Ti2PdZn in P4/mmm, (110) surface, 9.0 Å film
functional: DFT (PBE)
work function Φ: 4.52 eV

PtNiSi<sub>2</sub> (0 1 0) in Pmc2<sub>1</sub>, 11.7 Å thin film
functional: DFT (LDA)
work function Φ: 4.86 eV

monoclinic NbWN2I2 in No. 8, two-dimensional (2D) nanosheet, layer number N = 1
functional: DFT (LDA)
remark: doubtful: the cells may differ in a second way, such as a distortion that only some of them made, so their differences needn't come from the stated change
work function Φ: 6.28 eV

fluorite-type Al2Cu in Fm-3m, (110) surface, 8.1 Å film
functional: PBEsol+D3(BJ)
work function Φ: 4.53 eV

CdI2-type platinum(IV) selenide, nanosheet, 4-layer
functional: DFT (LDA)
work function Φ: 5.02 eV

Cr2C in P-3m1, (10-10) surface, 4.9 Å film
functional: DFT (PBEsol)
remark: doubtful
work function Φ: 3.78 eV

Ir4ZnAlB4 in C2/m, (110) surface, 11.3 Å film
functional: DFT (r2SCAN)
work function Φ: 4.86 eV

fluorite-type nickel disilicide (1 1 0), 9.5 Å thin film
functional: DFT (PBE)
work function Φ: 4.77 eV
measured: NiSi2 (Fm-3m): work function 5.03 eV